r2SCAN predicts that Na3Mn2TiSe6 (space group C2/m, No. 12) has a resistivity times mean free path along worst axis of 206 ×10⁻¹⁶ Ω m² and a spin polarisation of current of 100 %. r2SCAN gives V3Cr7 (space group C2/m, No. 12) a resistivity times mean free path along worst axis of 13.9 ×10⁻¹⁶ Ω m² and a spin polarisation of current of 8 %. r2SCAN gives Mg4Rh2GeSi (space group P-6m2) a resistivity times mean free path along worst axis of 196 ×10⁻¹⁶ Ω m². r2SCAN predicts that Sc5Ge2Bi (space group I4/mcm, No. 140) has a resistivity times mean free path along worst axis of 35.6 ×10⁻¹⁶ Ω m² and a spin polarisation of current of 34 %. r2SCAN gives Sr3ScHf2O9 (space group P-3m1, No. 164) a resistivity times mean free path along worst axis of 56.0 ×10⁻¹⁶ Ω m² and a spin polarisation of current of -99 %. r2SCAN predicts that La2PdZrS5 (space group Cmc21, No. 36) has a resistivity times mean free path along worst axis of 767 ×10⁻¹⁶ Ω m². r2SCAN gives Nb2Ru3Ga (space group P4/mmm, No. 123) a resistivity times mean free path along worst axis of 69.9 ×10⁻¹⁶ Ω m² and a spin polarisation of current of -9 %. r2SCAN gives La4Ni2Zn3 (space group P2/m) a resistivity times mean free path along worst axis of 25.7 ×10⁻¹⁶ Ω m².